DFT results

formula, functional, lattice constant a [Å], experiment
L21 InHfPd2, r²SCAN+D3, 6.513, "a = 6.53 Å (L2_1 Heusler, polycrystal, powder XRD)"